First-principles data

HSE predicts that Fr2MnI2Cl4 (I4/mmm) has a CBM effective mass of 0.68 m_e.
r2SCAN+D3(BJ) predicts that Al3GaTe2SeS (Cm) (remark: doubtful) has a CBM effective mass of 0.39 m_e.
DFT-LDA gives CsPbIrH6 (P3m1) a CBM effective mass of 1.02 m_e.
r²SCAN gives Rb2P3N3 (Fmmm) a CBM effective mass of 0.34 m_e.